DFT results

orthorhombic TaWRu3 (Cmcm) by DFT (r2SCAN) => energy of formation -0.05 eV per atom
rhombohedral ordered MgSn0.5Ge0.5O3 (R3) by TM (remark: doubtful: the cell isn't fully relaxed) => energy of formation -2.27 eV per atom
trigonal LuHfNbO6 (P-31c) by DFT (r2SCAN) => energy of formation -3.45 eV per atom
rhombohedral La2AsTe (R-3m) by DFT (LDA) => energy of formation -1.64 eV per atom
cubic K2SnNbO6 (Fm-3m) by DFT (LDA) => energy of formation -2.32 eV per atom
Ag4Ti2S2Te3Se (P1) by DFT-PBEsol => energy of formation -0.43 eV per atom
trigonal Ga2B4As3Bi3 (P3m1) by DFT-PBEsol => energy of formation 0.36 eV per atom
rhombohedral Ga4BP4Sb (R3m) by rev-vdW-DF2 (remark: doubtful: it includes the strain energy of another functional's geometry) => energy of formation -0.09 eV per atom
MgZnSb2O7 (C2) by DFT-PBEsol => energy of formation -1.57 eV per atom
tetragonal ordered HfSi0.5Ge0.5O4 (I-4m2) by DFT (LDA) => energy of formation -3.28 eV per atom
tetragonal ordered Na0.5Li0.5ScTe2 (I-4) by hybrid DFT (HSE06) => energy of formation -1.19 eV per atom
rhombohedral Sc6InYN8 (R3m) by rev-vdW-DF2 (remark: doubtful: it includes the strain energy of another functional's geometry) => energy of formation -1.79 eV per atom
rhombohedral CaAgSeCl (R-3m) by PET-OMat-S+D3(BJ) (machine-learned potential) => energy of formation -1.53 eV per atom
tetragonal W2RhCu (I4/mmm) by SOGGA => energy of formation 0.17 eV per atom
orthorhombic Hg6STe5 (C222) by r²SCAN-L (remark: doubtful: it includes the strain energy of another functional's geometry) => energy of formation -0.12 eV per atom
Rb2NaP (P63/mmc) by DFT (LDA) => energy of formation -0.31 eV per atom
trigonal KNaHfF6 (P312) by r²SCAN+SOC => energy of formation -3.65 eV per atom
monoclinic Li3AgGe2O6 (P2_1) by WC (remark: doubtful: it includes the strain energy of another functional's geometry) => energy of formation -1.61 eV per atom
orthorhombic AgNiCu2 (Pmm2) by optPBE-vdW => energy of formation 0.11 eV per atom
In3Ga2Al2Sb7 (I-4m2) by hybrid DFT (HSE06) => energy of formation -0.24 eV per atom
monoclinic ordered TiTa0.5Nb0.5Cu4 (C2/m) by vdW-DF-cx (remark: doubtful: it includes the strain energy of another functional's geometry) => energy of formation -0.06 eV per atom
Ti6Mn3TlSn2 (Cmmm) by DFT (LDA) => energy of formation -0.26 eV per atom
RhPt3 (Pm-3m) by r²SCAN+D3(BJ)-ATM => energy of formation -0.01 eV per atom
trigonal BaRhPO6 (P312) by SevenNet-0+D3(BJ) (machine-learned potential) => energy of formation -1.78 eV per atom
delafossite ScCuO2 (R-3m) by RPA@r²SCAN => energy of formation -2.64 eV per atom
Ir2InSn (P4/mmm) by BEEF-vdW => energy of formation -0.02 eV per atom
monoclinic TaNbRuCu (P2/m) by optB88-vdW (remark: doubtful: it includes the strain energy of another functional's geometry) => energy of formation -0.06 eV per atom
tetragonal ZrIrNiSi2 (I-4m2) by WC (remark: doubtful: it includes the strain energy of another functional's geometry) => energy of formation -0.88 eV per atom
tetragonal La4Y4Bi3Sb (I4mm) by PET-MAD-S 1.6 (machine-learned potential) => energy of formation -0.90 eV per atom
trigonal ordered In0.25Ga0.75P0.75Sb0.25 (P3m1) by DFT-PBEsol => energy of formation -0.22 eV per atom
rhombohedral BeZn4S3Se2 (R3m) by DFT-PBEsol => energy of formation -0.77 eV per atom
rhombohedral ordered ZnSe0.5Te0.5 (R3m) by PET-OMat-S (machine-learned potential) => energy of formation -0.57 eV per atom